crystal; symmetry; system; method; remark; bulk modulus B [GPa]; experiment
ZrGeO4; I-4m2, #119; -; r2SCAN meta-GGA; -; 189; ZrGeO4 (I41/a): bulk modulus = 238 GPa
RhPdAs; P4/nmm, #129; -; DFT (PBEsol); -; 182; -
Pd2CuGe; Fm-3m, #225; -; BEEF-vdW; -; 131; -
Zn2SnAs3; Cm, #8; -; MACE-MPA-0 (machine-learned potential); -; 53; -
Ba2TaGeO6; P4/mmm, #123; -; MACE-MPA-0 (machine-learned potential); -; 115; -
Hf2ZrCo3; P4/mmm, #123; -; MACE-MPA-0 (machine-learned potential); -; 136; -
Sn2Ge5S7; R-3m; -; PET-OMAD-S (machine-learned potential); -; 67; -
Nb3Zr2W3; Immm, #71; -; PET-MAD-S 1.6 (machine-learned potential); -; 145; -
HfNbIr6; Fm-3m, #225; -; SevenNet-0 (machine-learned potential); -; 296; -
TiRhP; Pnma, #62; -; PET-OMat-S (machine-learned potential); -; 202; -
BeMg3S2Te2; R3m, #160; -; DFT (PBEsol); -; 50; -
InGa3Al2N6; C222, #21; -; DFT (PBEsol); -; 182; -
VNi5; C2/m, #12; -; DFT (PBEsol); -; 240; -
Cd5Mg3S7Te; Cm, #8; -; PET-OMat-S (machine-learned potential); -; 50; -
HfPd9Sn2; P4/mmm, #123; -; HSE06 hybrid DFT; -; 170; -
Mo2Pt2Se5Te3; P3m1; -; rVV10; -; 44; -
K2BrI; P4/mmm, #123; -; PBEsol+D3; -; 17; -
CoPtAs; F-43m, #216; -; DFT (PBEsol); -; 198; -
MnCo7; Im-3m, #229; -; DFT (PBEsol); -; 220; -
Zr3TiAs4; P3m1, #156; -; r2SCAN meta-GGA; -; 125; -
Al5As4Sb; I-4; -; r2SCAN meta-GGA; -; 71; -
Ca2Pt2Hg; Immm, #71; -; HSE06 hybrid DFT; -; 79; -
Ga2Al3N4P; I-4m2; -; PET-OMAD-S (machine-learned potential); -; 160; -
Pd5Ag4; C2/m; -; EAM (force field); -; 150; -
HfZr3Mo2Si4; Cm, #8; -; PET-OMat-S (machine-learned potential); -; 158; -
BaIrBi2; Cmcm, #63; -; PET-OMat-S (machine-learned potential); -; 51; -
BaPt2B2; I4/mmm, #139; -; PET-OMat-S (machine-learned potential); -; 101; -
NaCuI6; P-1, #2; keeping the NaAuI6 lattice; HSE06 hybrid DFT; -; 4; -
MgMnSi; P4/nmm, #129; -; r2SCAN meta-GGA; doubtful; 76; -
Li2Sc2SiS6; Cc, #9; -; r2SCAN meta-GGA; -; 32; -
MnPd5; Amm2, #38; -; MACE-MPA-0 (machine-learned potential); -; 144; -
CaPdCu; Imma, #74; -; DFT (PBEsol); -; 94; -